Computed values

- C5 Hf2 Si2 W1 in No. 160: r2SCAN meta-GGA formation energy 0.0 eV per atom
- Sc4 Se1 Te3 in No. 65, Imma-type order, 42% pairs of dissimilar atoms: DFT (PBEsol) formation energy -1.3 eV per atom
- Mn4CoGa in C2/m: optPBE-vdW (remark: doubtful: it includes the strain energy of another functional's geometry) formation energy -0.1 eV per atom
- Cr1 Ir1 Mn1 Ni1 in No. 47: DFT (PBEsol) (remark: not the ground state; doubtful) formation energy -0.1 eV per atom
- C6 Hf1 Zr5 in No. 12: DFT (PBEsol) formation energy -0.9 eV per atom
- Al4 As3 N2 Sb1 in No. 119: SCAN (remark: doubtful: it includes the strain energy of another functional's geometry) formation energy -0.5 eV per atom
- Ag5 Si1 in No. 38: r2SCAN meta-GGA formation energy 0.2 eV per atom
- Fe6 Ge6 Ti1 in No. 71: DFT (PBEsol) formation energy -0.3 eV per atom